DFT results

Hf5NiSn3 intermetallic in P63/mcm, #193 (after r2SCAN structural relaxation) was studied in HSE06, where its mean Fermi velocity equals 4.02 ×10⁵ m/s.